First-principles data

MgHg$_2$SeTe$_2$ (Cm)
functional: HSE06
minimum nearest-neighbour distance: 2.569 Å

PdAuBi$_4$ intermetallic (P2$_1$/c)
functional: r2SCAN
minimum nearest-neighbour distance: 2.777 Å

Ga$_4$N$_3$As (Cm)
functional: r2SCAN
minimum nearest-neighbour distance: 1.964 Å

Y$_2$CrMoCSi$_2$ (Cm)
functional: r2SCAN
minimum nearest-neighbour distance: 1.868 Å

Pd$_5$Te$_2$ (palladium telluride) (C2/m)
functional: r2SCAN
minimum nearest-neighbour distance: 2.681 Å

RhSbO$_4$ (P2$_1$/c)
functional: HSE06
minimum nearest-neighbour distance: 1.949 Å

Pd$_8$AuZn$_2$ intermetallic (C2/m)
functional: r2SCAN
minimum nearest-neighbour distance: 2.630 Å

V$_5$Se$_4$ (vanadium selenide) (I4/m), (101) surface, slab thickness = 12.3 Å
functional: r2SCAN
minimum nearest-neighbour distance: 2.340 Å

Ag4Cu3 (C2/m)
functional: r2SCAN
minimum nearest-neighbour distance: 2.478 Å

α-NaVO3 (C2/c)
functional: HSE06
minimum nearest-neighbour distance: 1.619 Å

FeCo$_4$Ni$_8$ intermetallic (C2/m)
functional: PBEsol
minimum nearest-neighbour distance: 2.425 Å

BiNbO4 (C2/c)
functional: HSE06
minimum nearest-neighbour distance: 1.866 Å

Sc$_3$SiSe$_2$ (C2/c)
functional: r2SCAN
minimum nearest-neighbour distance: 2.658 Å

K$_2$N$_2$Cl (C2/m)
functional: r2SCAN
minimum nearest-neighbour distance: 1.166 Å

Pt$_2$NiGe$_4$ (platinum nickel germanide) (R$\bar{3}$m), (11$\bar{2}$0) surface, slab thickness = 9.8 Å
functional: r2SCAN
remark: doubtful: the cells may differ in a second way, such as a distortion that only some of them made, so their differences needn't come from the stated change
minimum nearest-neighbour distance: 2.357 Å

RbNaZnS$_2$ (rubidium sodium zinc sulfide) (C2/c)
functional: HSE06
minimum nearest-neighbour distance: 2.363 Å

NbPd intermetallic (C2/m)
functional: r2SCAN
minimum nearest-neighbour distance: 2.694 Å

Ba$_3$Ga$_2$Si$_4$ (barium gallium silicide) (C2/m)
functional: r2SCAN
minimum nearest-neighbour distance: 2.381 Å

CdHg$_2$Zn$_2$Te$_5$ (cadmium mercury zinc telluride) (C2)
functional: HSE06
minimum nearest-neighbour distance: 2.664 Å

TlAsSe3 (P21)
functional: PBEsol
minimum nearest-neighbour distance: 2.321 Å

Mg$_2$CdZnS$_4$ (magnesium cadmium zinc sulfide) (Cm)
functional: r2SCAN
minimum nearest-neighbour distance: 2.343 Å

ScHfAu$_4$ intermetallic (C2/m)
functional: r2SCAN
minimum nearest-neighbour distance: 2.878 Å

Nb$_2$Te$_3$ (niobium telluride) (P2$_1$/m)
functional: r2SCAN
minimum nearest-neighbour distance: 2.703 Å

CsTiTe$_2$ (cesium titanium telluride) (C2/c)
functional: HSE06
minimum nearest-neighbour distance: 2.666 Å

Cd2HgSeTe2 (Cm)
functional: HSE06
minimum nearest-neighbour distance: 2.663 Å

TiAu$_9$ intermetallic (C2/m)
functional: r2SCAN
minimum nearest-neighbour distance: 2.826 Å

Ba$_3$Zn$_2$Ge$_4$ (barium zinc germanide) (C2/m)
functional: r2SCAN
minimum nearest-neighbour distance: 2.480 Å

ScBiSe$_3$ (scandium bismuth selenide) (P2$_1$/m)
functional: r2SCAN
minimum nearest-neighbour distance: 2.686 Å

Zr$_6$Mn$_7$ intermetallic (R$\bar{3}$m), (10$\bar{1}$1) surface, slab thickness = 8.4 Å
functional: PBEsol
remark: doubtful: the cells may be in different spin or electronic states, so their differences needn't come from the stated change
minimum nearest-neighbour distance: 2.117 Å

TaMoN (Cm)
functional: r2SCAN
minimum nearest-neighbour distance: 2.140 Å

K$_2$HOBr (P2$_1$/m)
functional: HSE06
minimum nearest-neighbour distance: 0.961 Å

Cs2Pb2STe2 (C2/m)
functional: HSE06
minimum nearest-neighbour distance: 2.720 Å